First-principles data

r2SCAN+rVV10 run on GeSe glass, reaction Ge-Se + HF → Ge-F + H-Se of one molecule with one Ge-Se bond, at one 2.4 Å bond picked as typical, with the attacked Ge bonded to 2 Se and 2 Ge, and the leaving Se to 2 Ge at an angle of 96° to the bond, with the molecule beside it, before it reacts (remark: a learned potential made the glass) finished: separation between the Ge under attack and the departing Se = 2.39 Å, Ge–F_mol distance at the attacked Ge = 4.77 Å, distance between the attacking molecule's fluorine and the transferring hydrogen = 0.97 Å, distance between the leaving Se and the transferred H = 3.29 Å